Calculated properties

2H-WS2 (P63/mmc), vacancy of W, 2H polytype, at the measured lattice, charge 0, atom: S with 2 W at 2.34 to 2.39 Å, 2.4 Å from the defect
functional: DFT-r2SCAN
ground-state Bader charge of S: -0.60 e
Δq_Bader(S) relative to the pristine bulk: 0.08 e

bare Ir(111) slab, S atom (bonded to H and C, and to Ir of the surface) of intact adsorbed BuSH, 0.98 nm⁻² coverage
functional: r2SCAN on r2SCAN+rVV10 geometries
ground-state Bader charge of S: 0.13 e
Bader charge on core-ionised S, counting the hole's positive charge: -0.08 e
number of electrons gained by the adsorbate on core-hole formation from Bader analysis, which overestimates the charge transfer: 0.68